{"formula": "Ba2SrCd2", "sg": "P-3m1", "xc": "MACE-MPA-0 (machine-learned potential)", "Hill shear modulus [GPa]": 9.49, "Young's modulus (Voigt–Reuss–Hill average) [GPa]": 23.68, "C11 [GPa]": 27.61, "C12 [GPa]": 9.73, "C13 [GPa]": 10.22, "C33 [GPa]": 25.00}
{"formula": "Hg3SeTe2", "sg": "P3m1", "xc": "PBEsol", "remark": "without LO-TO splitting", "highest-frequency Γ mode without LO–TO splitting [cm⁻¹]": 159}